Computed values

Within CCSD(T)//ωB97X-D3(BJ), the gas-phase dissociative electron attachment e⁻ + CH2C≡CH → CH2C⁻ + CH (parent molecule: propargyl radical) (remark: not checked against measurements) is found to have a thermodynamic energy threshold E_thr at 0 K of 6.16 eV.

the reaction AsCl2(NCO)(g) + e⁻ → AsCl(NCO)⁺(g) + Cl⁻(g) + e⁻ was studied in B2GP-PLYP-D3(BJ)//ωB97X-D3(BJ) (remark: not checked against measurements), where its thermodynamic energy threshold E_thr at 0 K equals 7.93 eV.